As-site-doped AlAs (F-43m) with 6.8×10²⁰ Te atoms per cm³ (3.12% of that sublattice) (neutral dopants in a periodic supercell, lattice constants fixed at the undoped r2SCAN values, -43m site symmetry) was studied in r2SCAN (remark: not checked against measurements), where its mean nearest-neighbour distance of tellurium equals 2.688 Å, its displacement of the Te atom from its ideal lattice site equals 0.00 Å and its average nearest-neighbor distance of the replaced atom in the undoped crystal equals 2.459 Å.